Q: What does DFT (r2SCAN) give for BiKZn in P4/nmm?
A: The unit-cell parameter a is 4.752 Å and the lattice constant c is 8.155 Å.

Task: estimate the DFT (PBEsol) result for GeHfO8W2 in Immm.
Answer: formation energy from the elements -2.2 eV/atom